According to rVV10, GeSiC3 (space group R-3m) has a shear modulus (Hill average) of 138.6 GPa, a Young's modulus (Hill average) of 334.0 GPa, an elastic constant C11 of 363.9 GPa, an elastic constant C12 of 128.4 GPa and an elastic constant C13 of 55.66 GPa.

At the r2SCAN level, InAl$_7$As$_5$Bi$_3$ (space group R3m, no. 160) (keeping the InAl$_7$As$_5$Sb$_3$ lattice) shows a mean distance to the nearest neighbour of 2.495 Å and a mean distance from the Bi site to its 4 nearest neighbours of 2.663 Å.

According to PET-OMat-S (machine-learned potential), MgAu$_2$Al (space group P4/mmm, no. 123) has a volume of 17 Å³ per atom.

According to PET-OMat-S (machine-learned potential), Cd$_2$HgMgSSe$_3$ (space group Pm, no. 6) has a transverse speed of sound in a polycrystal of 1.723 km/s and an elastic Debye temperature of 189.1 K.